With r²SCAN, we obtain for CaNi4B4 (space group P42/n) a bulk modulus B of 187 GPa.